compound; space group; functional; remark; result
ZnCuAgSiSe₄; I4̄; DFT (r2SCAN); without LO-TO splitting; ω_max(Γ) 399 cm⁻¹
Al₂Na₆AsP₃; Cm; DFT (PBEsol); -; static dielectric constant κ 17.4